Within r²SCAN, Ga₂CoMgSr (P4/mmm, No. 123) (moments aligned ferromagnetically) (remark: doubtful: it includes the strain energy of another functional's geometry) is found to have a formation enthalpy of -0.26 eV/atom.